| Formula | Symmetry | Theory | Result |
|---|---|---|---|
| Ti₂Cr₄Si₃C₃ | No. 15 | r2SCAN meta-GGA | EFG tensor eigenvalue Vzz for Ti -1.32 ×10²¹ V/m²; ηQ(Ti) 0.51; modulus of the titanium nuclear quadrupole coupling e²Qq/h 7.91 MHz; highest pure quadrupole resonance frequency of titanium 1.65 MHz |
| C₁₆H₂₈N₂O₅S | No. 1 | r2SCAN+rVV10 | EFG tensor eigenvalue Vzz for S -19.8 ×10²¹ V/m²; ηQ(S) 0.45; modulus of the sulfur nuclear quadrupole coupling e²Qq/h 33.3 MHz; highest pure quadrupole resonance frequency of sulfur 17.2 MHz |